First-principles data

r²SCAN run on Th3Ni4In13 (Pm-3n) finished: second-highest principal plasma energy divided by the highest = 1, solar absorptance of a flat surface = 38 %, visible light transmittance of a film 10 nm thick = 19 %, plasmonic FOM (−Re ε/Im ε) at 633 nm = 0.21, 633 nm reflectivity = 62 %, reflectance contrast between polarisations at 633 nm = 0 points
r2SCAN+rVV10 run on MnTe5 (Cmmm) finished: second-highest principal plasma energy divided by the highest = 0.29, solar absorptance of a flat surface = 30 %, visible light transmittance of a film 10 nm thick = 28 %, plasmonic FOM (−Re ε/Im ε) at 633 nm = 0.97, 633 nm reflectivity = 74 %, reflectance contrast between polarisations at 633 nm = 13 points
r²SCAN run on Mg6AgZn3 (P6_3mc) finished: second-highest principal plasma energy divided by the highest = 0.82, solar absorptance of a flat surface = 16 %, visible light transmittance of a film 10 nm thick = 20 %, plasmonic FOM (−Re ε/Im ε) at 300 nm = 2.49, 300 nm reflectivity = 78 %, reflectance contrast between polarisations at 300 nm = 6 points
r²SCAN run on LiHg2Cd4Ga (I4/mcm) finished: second-highest principal plasma energy divided by the highest = 0.82, solar absorptance of a flat surface = 18 %, visible light transmittance of a film 10 nm thick = 16 %, plasmonic FOM (−Re ε/Im ε) at 532 nm = 1.75, 532 nm reflectivity = 83 %, reflectance contrast between polarisations at 532 nm = 1 points
r²SCAN run on iridium ditelluride (C2/m) finished: second-highest principal plasma energy divided by the highest = 0.93, solar absorptance of a flat surface = 49 %, plasmonic FOM (−Re ε/Im ε) at 1550 nm = 0.00, 1550 nm reflectivity = 57 %, reflectance contrast between polarisations at 1550 nm = 13 points
r²SCAN run on Mg4Hg2CdGa (I4/mcm) finished: second-highest principal plasma energy divided by the highest = 0.94, solar absorptance of a flat surface = 16 %, visible light transmittance of a film 10 nm thick = 20 %, plasmonic FOM (−Re ε/Im ε) at 532 nm = 2.00, 532 nm reflectivity = 83 %, reflectance contrast between polarisations at 532 nm = 4 points
r²SCAN run on Al5Pb2Te2 (P4/m) finished: second-highest principal plasma energy divided by the highest = 1, solar absorptance of a flat surface = 30 %, visible light transmittance of a film 10 nm thick = 9 %, plasmonic FOM (−Re ε/Im ε) at 250 nm = 2.46, 250 nm reflectivity = 77 %, reflectance contrast between polarisations at 250 nm = 6 points
r²SCAN run on Li4MgZn12Al12 (I-43m) finished: second-highest principal plasma energy divided by the highest = 1, solar absorptance of a flat surface = 24 %, visible light transmittance of a film 10 nm thick = 7 %, plasmonic FOM (−Re ε/Im ε) at 250 nm = 3.19, 250 nm reflectivity = 83 %, reflectance contrast between polarisations at 250 nm = 0 points